Compound  Symmetry  System  Theory  Mean distance to the nearest neighbour [Å]  Distance between the film's outermost nuclei [Å]  Shortest distance between two atoms [Å]
InGaAsSb(11-20) surface  R3m  slab thickness = 4.3 Å  LDA  2.500  3.102  2.393
Li2ZnGe(110) surface  F-43m  slab thickness = 8.6 Å  PBEsol  2.555  7.659  2.489